Calculated properties

| Formula | Space group | System | Functional | Remark | Result | measured |
|---|---|---|---|---|---|---|
| monoclinic Sn2Bi2Se5 | Cm, monoclinic | - | AM05 | - | theoretical band gap 0.0 eV | - |
| monoclinic NaV6O15 | Cm, monoclinic | - | r2SCAN meta-GGA | - | magnetic moment 0.0 μB per atom | - |
| orthorhombic MnCoPdNi | Pmm2, orthorhombic | - | GGA-PBE | - | lattice constant a 2.683 Å; lattice constant b 3.606 Å; lattice constant c 5.304 Å; density 9.029 g/cm³; mean distance to the nearest neighbour 2.499 Å | - |
| tetragonal LiAu2Sb2 | I4/mmm, tetragonal | - | GGA-PBEsol | - | volume 24 Å³ per atom | - |
| tetragonal NbWCr2N2 | P4/nmm, tetragonal | (100) in-plane biaxial strain of +0.75% | GGA-PBEsol | - | density of states within about 0.4 eV of the Fermi level 0.435 states/eV per atom; energy relative to the unstrained cell 2.139 meV/atom; mean in-plane stress, positive in tension 4.031 GPa | - |
| cubic ScAuAl | F-43m, cubic | - | MACE-MPA-0 (machine-learned potential) | - | bulk modulus 68 GPa | - |
| orthorhombic BaMgS2O7 | Ama2, orthorhombic | - | r2SCAN meta-GGA | doubtful | formation energy -1.9 eV per atom | - |
| Co2Ni2Si7Ge | Fmm2 | - | GGA-PBEsol | doubtful: it includes the strain energy of another functional's geometry | formation energy -0.5 eV per atom | - |
| orthorhombic Sr2ZrSnO6 | Amm2, orthorhombic | - | GGA-PBEsol | - | electron effective mass 0.32 electron masses | - |
| tetragonal Mo5Si3 | I4/mcm | - | GGA-PBE | - | formation energy -0.4 eV per atom | formation enthalpy -310 kJ/mol (tetragonal, 298 K) |
| trigonal ordered GaTe0.5Se0.25S0.25 | P3m1, trigonal | ordering with P3m1 symmetry, 0% of pairs unlike | PET-MAD-S 1.6+D3(BJ) (machine-learned potential) | - | energy relative to the P3m1 order with 25% unlike pairs 2.015 meV/atom | - |
| cubic CrSi | P2_13, cubic | uniaxial strain ∥ [111]: +1.5% | DFT-LDA | - | density of states within about 0.2 eV of the Fermi level 1.064 states/eV per atom | - |